Calculated properties

Q: What does r2SCAN+rVV10 give for NaC3H2O3N3·H2O (space group P-1)?
A: The enthalpy of formation is -0.92 eV/atom.

Task: estimate the r2SCAN result for Sr₃CaTi₄O₁₂ (space group C2).
Answer: enthalpy of formation -3.44 eV/atom

Task: estimate the r2SCAN result for Ni₅B₂ (space group C2/c).
Answer: enthalpy of formation -0.26 eV/atom

Task: estimate the r2SCAN result for TiIn (space group P4/mmm).
Answer: enthalpy of formation -0.26 eV/atom